First-principles data

According to DFT (r2SCAN), a Ge dangling bond (backed by two Ge and one Si) near the interface of SiO2 on relaxed Si0.25Ge0.75(001) (0.5 Å into the Si0.25Ge0.75 from interface 2, total charge 0, reaction: Ge• + HF → Ge-F + H) (remark: one path at one site in one model; not checked against measurements) has an energy of the initial state relative to the neutral dangling bond alone and HF in the gas of -0.27 eV, an energy of the final state relative to the neutral dangling bond alone and HF in the gas of 1.16 eV and a reaction energy from separated reactants to separated products of 1.22 eV.